Simulation summary

r²SCAN run on amorphous InGaZnO4 (cooled at 270 K/ps), O atom (bonded to 1 In, 1 Ga and 1 Zn; 2.75 Å from the defect) at an O vacancy holding one H (charge -1; as H on metal; the missing O was bonded to 1 In, 1 Ga and 2 Zn; nearest metals Zn at 1.7 Å, Zn at 1.8 Å, Ga at 1.8 Å, In at 2.6 Å and Zn at 3.3 Å) (remark: such values missed their lab check; a learned potential made the glass; it may ionize in a larger cell; metals trap two of the electrons, and in HSE06 such forms are almost never as stable as charge +1; the sign means little, as η is near 1) finished: quadrupole coupling C_Q of ¹⁷O = 4.09 MHz, field-gradient asymmetry η = 0.93
BEEF-vdW on rev-vdW-DF2 geometries run on bare Cu(100), ordered monolayer of the alkyne C14H26 (R-C≡CH → RCC* + ½ H2, R = dodecyl) (remark: not checked against measurements; a small difference, which magnifies errors) finished: reaction energy per added molecule (on going from 3.94 to 4.51 per nm², negative if favourable) = -1.2 eV, reaction energy per added molecule (on going from 4.51 to 5.26 per nm², negative if favourable) = -1.9 eV